DFT results

Calculations on the neutral hydrogen interstitial in Sc₂YN₃ (P-3m1) (36-atom supercell, elemental reference states) with rev-vdW-DF2 (remark: doubtful: it includes the strain energy of another functional's geometry) yield a formation energy of 0.8 eV. With DFT (PBEsol), we obtain for a neutral N interstitial in InGaN2 (P-4m2) (32-atom cell) a largest shift of a host atom of 0.730 Å. With DFT (PBEsol), we obtain for RuCo (001) (Cmcm) (d_slab = 11.7 Å) a net magnetic moment of 0.4 μB per atom. Calculations on Pb substituting for Ga in Ga (Cmce) (under +2.4% of biaxial strain in the (100) plane, 6.25% Pb) with DFT (PBE) yield a lattice constant a of 4.715 Å, a lattice constant b of 7.944 Å, a lattice constant c of 4.685 Å, a mean distance from the doped site to its 7 nearest neighbours of 3.006 Å and a change in volume per atom of 4.635 %.